Simulation summary

## amorphous In-Ga oxide (In:Ga = 2:1), O atom (bonded to 1 In and 2 Ga; 2.96 Å from the defect) at an O vacancy holding one H (charge +1; as H on metal; the missing O was bonded to 1 In and 2 Ga; nearest metals Ga at 1.8 Å, Ga at 2.0 Å, In at 2.6 Å, In at 3.3 Å and In at 3.3 Å)
DFT (r2SCAN) results
remark: not checked against measurements; a learned potential made the glass; without the cell's charged background, about 0.2 eV higher per unit of positive charge; with the core hole its sign may differ
initial-state O 1s binding-energy shift (relative to its element's mean in the defect-free film): -0.24 eV
initial-state O 1s binding-energy shift (relative to the same atom without the defect): 0.11 eV

## amorphous GaZnO_x (Ga/Zn = 5/1), O atom (bonded to 2 Ga and 1 Zn; 2.58 Å from the defect) at an O vacancy (charge 0; the missing O was bonded to 3 Ga; nearest metals Ga at 1.4 Å, Ga at 1.6 Å, Ga at 2.0 Å, Ga at 2.8 Å and Zn at 3.1 Å)
DFT (r2SCAN) results
remark: not checked against measurements; a learned potential made the glass; with the core hole its sign may differ
initial-state O 1s binding-energy shift (relative to its element's mean in the defect-free film): -0.49 eV
initial-state O 1s binding-energy shift (relative to the same atom without the defect): 0.11 eV

## amorphous oxide with a metal composition of In:Ga:Zn = 2:1:3, O atom (bonded to 2 In and 2 Zn; 3.76 Å from the defect) at an O vacancy (charge +2; the missing O was bonded to 1 In, 1 Ga and 2 Zn; nearest metals Zn at 2.2 Å, Ga at 2.3 Å, Zn at 2.4 Å, In at 2.6 Å and Zn at 3.4 Å)
DFT (r2SCAN) results
remark: not checked against measurements; a learned potential made the glass; without the cell's charged background, about 0.2 eV higher per unit of positive charge; with the core hole its sign may differ
initial-state O 1s binding-energy shift (relative to its element's mean in the defect-free film): 0.10 eV
initial-state O 1s binding-energy shift (relative to the same atom without the defect): 0.11 eV

## amorphous oxide with a metal composition of In:Ga:Zn = 3:2:1, O atom (bonded to 4 In; 3.73 Å from the defect) at an O vacancy holding two H (charge 0; as two H on metals; the missing O was bonded to 1 In and 2 Ga; nearest metals Ga at 2.1 Å, In at 2.1 Å, Ga at 2.4 Å, Ga at 3.2 Å and In at 3.7 Å)
DFT (r2SCAN) results
remark: not checked against measurements; a learned potential made the glass; with the core hole its sign may differ
initial-state O 1s binding-energy shift (relative to its element's mean in the defect-free film): -0.42 eV
initial-state O 1s binding-energy shift (relative to the same atom without the defect): 0.12 eV